Calculated properties

| crystal | space group | case | theory | remark | E$_f$ [eV] |
|---|---|---|---|---|---|
| Hf$_2$SrBaO$_6$ | Cmmm | neutral vacant oxygen site (VO) (site 1 of 2), 30-atom cell, chemical potentials of the pure elements | MACE-MPA-0 (machine-learned potential) | - | 6.46 |
| silica (SiO$_2$) | P1 | neutral hydrogen in an interstitial position (H$_{\mathrm{i}}$), oxygen-rich, 24 atoms/cell | DFT (LDA) | doubtful: it includes the strain energy of another functional's geometry | 3.16 |
| MgBeO$_2$ | P3m1 | neutral beryllium on the magnesium site (BeMg), 36-atom cell, chemical potentials of the pure elements | DFT (PBE) | - | -0.51 |
| Al$_2$GaAs$_3$ | P3m1 | neutral native gallium interstitial (Ga$_{\mathrm{i}}$), 24-atom cell, chemical potentials of the pure elements | rSCAN | doubtful: it includes the strain energy of another functional's geometry | 3.38 |
| Mo$_2$S$_3$Te | P3m1 | neutral native sulfur interstitial (S$_{\mathrm{i}}$), 24-atom cell, chemical potentials of the pure elements | rev-vdW-DF2 | - | 1.30 |
| yttrium hexaboride (YB$_6$) | Pm$\bar{3}$m | neutral native boron interstitial (B$_{\mathrm{i}}$), yttrium-rich, 28 atoms/cell | DFT (PBEsol) | doubtful: it includes the strain energy of another functional's geometry | 3.82 |
| NbTaLi$_2$O$_6$ | R3 | neutral vacant niobium site (VNb), 40-atom cell, chemical potentials of the pure elements | SevenNet-l3i5 (machine-learned potential) | - | 16.36 |
| MgCdZnTe3 | P3m1 | neutral Zn-on-Mg antisite, 24-atom cell, from the pure elements | DFT (PBE) | - | 0.85 |
| PtIrMo$_4$Nb$_2$ | Pm | neutral vacant niobium site (VNb) (site 1 of 2), 32-atom cell, chemical potentials of the pure elements | DFT (LDA) | - | 3.04 |
| In3AlN4 | Pm | neutral N vacancy (site 3 of 4), 32-atom cell, from the pure elements | DFT (PBE) | - | 1.92 |
| Sn$_2$GeSi | P$\bar{4}$m2 | neutral vacant silicon site (VSi), 32-atom cell, chemical potentials of the pure elements | DFT (PBEsol) | - | 0.87 |
| Mg | Fm-3m | neutral H interstitial, 36-atom cell, from the pure elements | DFT (PBEsol) | - | -0.01 |
| Hf$_2$GeSiO$_8$ | I$\bar{4}$ | neutral vacant hafnium site (VHf) (site 2 of 2), 24-atom cell, chemical potentials of the pure elements | PET-OMat-S (machine-learned potential) | - | 16.83 |
| Zr3CN2 | P-3m1 | neutral Zr vacancy (next to 6 N), 24-atom cell, from the pure elements | DFT (PBEsol) | - | 4.25 |
| AlInZnO$_4$ | R3m | neutral vacant zinc site (VZn), 49-atom cell, chemical potentials of the pure elements | DFT (PBEsol) | doubtful: it includes the strain energy of another functional's geometry | 6.53 |
| NiMgO$_2$ | R$\bar{3}$m | neutral hydrogen in an interstitial position (H$_{\mathrm{i}}$), 28-atom cell, chemical potentials of the pure elements | AM05 | doubtful: it includes the strain energy of another functional's geometry | 1.33 |
| Al$_2$Ga$_4$As$_5$N | Pm | neutral arsenic on the gallium site (AsGa) (site 1 of 4), 24-atom cell, chemical potentials of the pure elements | revTPSS | doubtful: it includes the strain energy of another functional's geometry | 1.55 |
| Ti$_4$C$_3$ | C2/m | neutral native carbon interstitial (C$_{\mathrm{i}}$), in-plane strain: +3% biaxial, plane: (10$\bar{1}$0), cell size: 28 atoms, μ_Ti at the Ti-rich limit | PET-OMat-S (machine-learned potential) | - | 0.76 |
| alpha-lithium aluminum oxide | R$\bar{3}$m | neutral aluminum on the lithium site (AlLi), 64-atom cell, chemical potentials of the pure elements | SevenNet-l3i5 (machine-learned potential) | - | 5.72 |
| Co$_7$Ti$_4$Ge$_6$ | Im$\bar{3}$m | neutral germanium on the cobalt site (GeCo) (6-fold site), 34-atom cell, chemical potentials of the pure elements | DFT (LDA) | doubtful: it includes the strain energy of another functional's geometry | 4.28 |
| Zn$_2$SSe | P3m1 | neutral sulfur on the zinc site (SZn) (site 5 of 6), 36-atom cell, chemical potentials of the pure elements | DFT (PBEsol) | - | 3.75 |
| B$_6$P$_5$N | Cm | neutral vacant phosphorus site (VP) (site 3 of 3), 36-atom cell, chemical potentials of the pure elements | DFT (LDA) | doubtful: it includes the strain energy of another functional's geometry | 5.16 |
| BiSnSbTe$_4$ | R3m | neutral bismuth on the tin site (BiSn), 28-atom cell, chemical potentials of the pure elements | r2SCAN+rVV10 | doubtful: it includes the strain energy of another functional's geometry | 0.67 |
| Y3Au4 | R-3 | neutral Y vacancy, 28-atom cell, Au-rich | PET-MAD-S 1.6 (machine-learned potential) | - | 0.63 |